A (010) slab of Hf2Co2Zn (around 10 Å in thickness, indices relative to the ordered structure's axes, outermost Co exchanged for Ni) was studied in DFT (r2SCAN), where its work function equals 4.08 eV.
Within hybrid DFT (HSE06), a (110) slab of RuPtNi2Al2 (≈8 Å thick, Al → Cu substitution at the outermost Al sites) (remark: doubtful) is found to have a work function of 4.77 eV.
A neutral Hf vacancy (V_Hf) in a sheet of Hf2TiTe6 (27 atoms per supercell) was studied in r²SCAN+SOC, where its work function equals 5.33 eV.
Within DFT (PBEsol), a (001)-oriented Ta8Pt surface in Fmmm (d_slab = 6.8 Å) is found to have a work function of 4.84 eV.
The (100) surface of Zr2AuGe2 in P4/mbm (3.4 Å film) was studied in rev-vdW-DF2, where its work function equals 4.77 eV.
Within HISS, the (100) surface of Ti2NbAl5 in I4/mmm (7.8 Å film) is found to have a work function of 4.36 eV.
The (110) surface of HfZr2NbN4 in P4/mmm (6.7 Å film) was studied in DFT (r2SCAN), where its work function equals 2.20 eV.
Within DFT (r2SCAN), the (110) surface of NiCuZnAl in F-43m (4.1 Å film) (remark: doubtful) is found to have a work function of 4.47 eV.
The (110) surface of Hf2MoPd in P4/mmm (9.3 Å film) was studied in r²SCAN+SOC, where its work function equals 4.25 eV.
The (10-10) surface of Sc3FeIn3Ge2 in P-62m (18.3 Å film) was studied in DFT (LDA), where its work function equals 3.76 eV.
Within vdW-DF-C09, the (100) surface of Hf8Sn in I4/mmm (14.2 Å film) is found to have a work function of 3.09 eV.
Within MS-B86bl, a (110)-oriented V3W3N4 surface in P4mm (d_slab = 8.2 Å) is found to have a work function of 3.39 eV.
Within HISS, a nanosheet of HfTaSe2Te2 in C2/m (2-layer slab) is found to have a work function of 4.58 eV.
Within DFT (PBEsol), a (100) film of ScHfSn (about 8 Å thick ({110} on the underlying tetragonal axes), with Lu for the outermost Sc) is found to have a work function of 3.84 eV.
a (001)-oriented ZnInGa surface in C2/m (d_slab = 6.0 Å) was studied in DFT (PBEsol), where its work function equals 4.20 eV.
Within vdW-DF-C09, a (100)-oriented La4SnSe3 surface in I4/mmm (d_slab = 15.4 Å) is found to have a work function of 2.68 eV.
a (100)-oriented Y2GaSi2 surface in Immm (d_slab = 4.0 Å) was studied in SCAN+rVV10, where its work function equals 3.44 eV.
Within hybrid DFT (HSE06), the (10-10) surface of ReO3 (rhenium trioxide) in P6/mmm (d_slab = 9.3 Å) is found to have a work function of 6.94 eV. Experimentally, ReO3 (Pm-3m) has a work function of 6.75 eV (film, polycrystalline).
Within DFT (PBEsol), a (0001) slab of Au3Cu (film thickness ca. 12 Å, {0001} surface in the underlying hexagonal setting, Ag substitution at the outermost Au positions) is found to have a work function of 4.89 eV.
The (11-20) surface of VMo2CrN4 in P-6m2 (6.9 Å film) was studied in r²SCAN+rVV10, where its work function equals 4.21 eV.
a (001)-oriented WPt2 surface in Cmcm (d_slab = 6.8 Å) was studied in hybrid DFT (HSE06), where its work function equals 5.33 eV.
Within PBEsol+SOC, a (001)-oriented NpSi surface in Cmcm (d_slab = 17.0 Å) is found to have a work function of 4.23 eV.
Within hybrid DFT (HSE06), a (10-11)-oriented HgBi2 surface in P-3m1 (d_slab = 9.4 Å) is found to have a work function of 4.05 eV.
Within DFT (PBEsol), the (100) surface of InTaO4 in Cmmm (10.1 Å film) is found to have a work function of 6.52 eV.